Computed values

## ScBr3* → ScBr2* + Br* on Al3Sc(111)
non-spin-polarized r²SCAN+rVV10//rev-vdW-DF2 in VASP results
remark: the same calculation in rev-vdW-DF2 missed its lab check; these minima needn't be the lowest
ETS − E_min, with min the local minimum just before the transition state: 0.823 eV
barrier of the reverse reaction from the nearest minimum on the product side of the transition state: 0.101 eV

## slab model of the orthorhombic Pca21 ZrO2 (101) surface (free-standing, 8 cation layers), polar axis c, 1×2 cell, with 1 × (O²⁻ added on the positive face and O²⁻ taken off on the negative face) per 74 Å² cell
r²SCAN+rVV10 results
remark: not checked against measurements
effective coordination number CN_eff for cation plane 7, starting from the surface with positive polarization charge: 6.2
effective coordination number CN_eff for cation plane 8, starting from the surface with positive polarization charge: 5.0

## gas-phase dissociative ionization e⁻ + MgEt(NH2) → MgEt⁺ + NH2 + 2 e⁻
CCSD(T)//ωB97X-D3(BJ) results
remark: not checked against measurements
thermochemical threshold at 0 K: 10.03 eV

## gaseous GaBr3(thf), name: tribromo(tetrahydrofuran)gallium
ωB97M-V without VV10//ωB97X-D3(BJ) results
μ: 6.63 D

## added fluorine atom in amorphous Ru50Ta50, in one cell, at the highest saddle of the easiest endless path, with nearby atoms Ta 2.09, Ta 2.18, Ta 2.18, Ru 2.20 Å away, without zero-point energy
RPBE on rescaled r²SCAN geometries results
remark: not checked against measurements; for H in metallic glasses such barriers are mostly above the measured ones; a learned potential made the glass
Ea for permeation from F2(g) per atom: 0.28 eV
diffusion barrier: 1.64 eV

## reaction Ta(CH3)4Cl* + H* → Ta(CH3)3Cl* + CH4* on Al-terminated Al3Ta(110)
harmonic transition-state theory on optB88-vdW//rev-vdW-DF2 results
remark: the same calculation in rev-vdW-DF2 missed its lab check on barriers; a lower path, on which other bonds change too, may exist; a lower minimum lies just before the saddle
log10 of the forward reaction rate per site in s⁻¹ at unit coverages and 200 °C: 6.6
log10 of the forward reaction rate per site in s⁻¹ at unit coverages and 300 °C: 7.9
log10 of the forward reaction rate per site in s⁻¹ at unit coverages and 400 °C: 8.7

## CH* → C* + H* on C-precovered Rh(111) (4.0 C atoms/nm²), 1.01 nm² cell
rev-vdW-DF2 results
C–H distance in the transition state, breaking bond: 1.66 Å
TS imaginary mode frequency with a frozen slab (absolute value): 800 cm-1
transition-state net Bader charge of the adsorbate: -0.29 e
ZPE correction to Ea,fwd: -0.14 eV

## amorphous In-Ga-Zn oxide (In:Ga:Zn = 5:1:6), O atom (of a hydroxyl; neighbours Zn at 1.96 Å (which has 4 O), Zn at 2.03 Å (5 O), In at 2.25 Å (5 O); H at 1.040 Å; 1.04 Å from the defect) at an O vacancy holding two H (charge +2; as one H on metal and a hydroxyl; the missing O was bonded to 1 In and 3 Zn; nearest metals Zn at 1.8 Å, In at 2.0 Å, Zn at 2.4 Å, Zn at 2.4 Å and In at 3.6 Å)
LAK ΔSCF on r²SCAN geometries results
remark: a learned potential made the glass; includes a lasting rearrangement of the glass; without the cell's charged background, about 0.2 eV higher per unit of positive charge
O 1s binding energy relative to the average for oxygen in the defect-free film: 1.00 eV